r2SCAN predicts that Sr5Te3SSe (Cm, monoclinic) has a theoretical energy band gap of 2.15 eV.
PBEsol predicts that Sr2In2Al2Te5Se3 (P1, triclinic) has a theoretical energy band gap of 0.80 eV.
HSE06 gives CuGaSnTe4 (I-4) a theoretical energy band gap of 0.95 eV.
r2SCAN+rVV10 predicts that AgHg2ScSe3S (Cm, monoclinic) (on the lattice of AgHg2GaSe3S) has a theoretical energy band gap of 1.06 eV.